Simulation summary

Crystal; Symmetry; System; Functional; Remark; Result
CsCaBiBr6; P-31c; -; r²SCAN; -; formation energy -1.7 eV per atom
Li2MnCl4; I-4; -; TASK; -; magnetic moment 0.7 μB per atom
Hf-In compound Hf3In2; R-3m; -; LAK; -; density of states within about 0.2 eV of the Fermi level 0.823 states/eV per atom
Pb2Mg2SSe3; P4mm; -; M06-SX; -; computed band gap 1.7 eV
PtCoAl; Pnma; -; GGA-PBEsol; without LO-TO splitting; highest zone-center phonon 329 cm⁻¹
WAs2 (tungsten arsenide); C2/m; +1.2% equibiaxial strain in (100); GGA-PBEsol; -; "density of states within about 0.2 eV of the Fermi level 0.379 states/eV per atom; energy relative to the unstrained cell 4.041 meV/atom; mean in-plane stress, positive in tension 3.285 GPa"
W-Ag-Rh-Al compound W4AgRhAl6; P-3m1; -; HSE; -; computed band gap 0.0 eV
Rh-Fe compound RhFe7; Fm-3m; -; HSE; -; volume 13 Å³ per atom
Li-Nb-Pt-Zn compound LiNbPtZn; F-43m; -; HSE; -; computed band gap 0.9 eV
NbMo2Te6 (niobium molybdenum telluride); C2/m; -; PET-OMat-S (machine-learned potential); doubtful: it includes the strain energy of another functional's geometry; formation energy -0.3 eV per atom
CuScP2Se6; P-31c; constrained to the ScAgP2Se6 lattice; r2SCAN+D3(BJ); -; "mean distance to the nearest neighbour 2.307 Å; mean distance from the Cu site to its 6 nearest neighbours 2.728 Å"
KLiWO4 (potassium lithium tungsten oxide); I-4; -; GGA-PBEsol; -; "shear modulus (Hill average) 5.00 GPa; Young's modulus (Hill average) 14.07 GPa; elastic constant C11 34.71 GPa; elastic constant C12 21.53 GPa; elastic constant C13 22.00 GPa"